Calculated properties

Task: estimate the r²SCAN result for a single Ni interstitial in borosilicate glass containing four B per 15 Si atoms (q = -1, ensemble mean over amorphous models, lowest-energy site in each) (remark: the glass is a bond-switching model).
Answer: net Bader charge of Ni 0.21 e and total magnetisation 1 μB

Task: estimate the r²SCAN result for an Ni atom dissolved interstitially in amorphous As2Se3 (q = -1, ensemble mean over amorphous models, lowest-energy site in each) (remark: a learned potential made the glass; the guest binds to a flaw of the glass in some cells).
Answer: net Bader charge of Ni 0.23 e and total magnetisation 1 μB

Task: estimate the r²SCAN result for diffusion of interstitial Ni in AlCTi2 (P63/mmc).
Answer: Bader charge on Ni in the most stable configuration -2.73 e, local magnetic moment on Ni in the most stable configuration 0 μB, defect relaxation volume in the ground state 6.7 Å^3, shortest Ni-Al distance in the lowest-energy state 2.20 angstrom and shortest Ni-Ti distance in the lowest-energy state 2.83 angstrom

Q: What does r²SCAN give for an Ni atom dissolved interstitially in amorphous Si4O5N2 (q = +1, ensemble mean over amorphous models, lowest-energy site in each) (remark: a learned potential made the glass)?
A: The net Bader charge of Ni is 0.68 e and the total magnetisation is 1 μB.

Q: What does r²SCAN give for interstitial Ni in IrSi (Pnma)?
A: The Ni Bader charge is -0.62 e, the local magnetic moment on Ni is 0 μB, the Ω_rel is 9.8 Å^3, the closest Ni-Si contact is 2.16 angstrom and the closest Ni-Ir contact is 2.54 angstrom.

Task: estimate the r²SCAN result for an Ni atom dissolved interstitially in amorphous Al3O3N (q = +1, ensemble mean over amorphous models, lowest-energy site in each) (remark: a learned potential made the glass).
Answer: net Bader charge of Ni 0.53 e and total magnetisation 1 μB

Task: estimate the r²SCAN result for Ni migration by the vacancy mechanism in Au (Fm-3m) (on Au's site, paired with a vacancy of Au).
Answer: Bader charge on Ni in the most stable configuration 0.48 e, local magnetic moment on Ni in the most stable configuration 0.19 μB, defect relaxation volume in the ground state -13.1 Å^3 and shortest Ni-Au distance in the lowest-energy state 2.83 angstrom

Q: What does r²SCAN give for diffusion of interstitial Ni in N6Ta5 (P63/mcm)?
A: The net Bader charge of the Ni atom in the transition state is 0.37 e, the Ni magnetic moment at the saddle point is 0 μB, the transition-state relaxation volume is 12.1 Å^3 and the nearest nickel-nitrogen distance at the transition state is 1.80 angstrom.